ordered CdSe0.6Te0.4 (R3m), (010) surface, 8.8 Å film
functional: r2SCAN
electron affinity (EA): 4.05 eV

Ag3MnF7 (Cm), (010) surface, 7.1 Å film
functional: PBEsol
electron affinity (EA): 5.59 eV

Bi2Te2Se (P2_1/m), (010) surface, 4.3 Å film
functional: PBEsol
electron affinity (EA): 4.50 eV

BeTlCl3 (C2/m), (110) surface, 13.6 Å film
functional: r2SCAN
electron affinity (EA): 2.43 eV